Computed values

Crystal; Space group; Case; Theory; Result
V3Ir2RhO12; Imm2; temperature: 300, grain: 50; r2SCAN+U; "relative weight of four-phonon processes in the scattering of heat-conducting phonons at 300 K (r2SCAN+U Boltzmann transport) 3.2 %; phonon mean free path at 50% cumulative lattice thermal conductivity at 300 K (BTE, r2SCAN+U) 255.1 nm"
CdSb2Te4; R-3m; temperature: 600, bands: hse06, carriers: holes, doping: 19; phonons at Γ and the response to a field (r2SCAN+rVV10); "AMSET input static dielectric constant ε_0 88.3; effective polar-mode energy E_po 17 meV"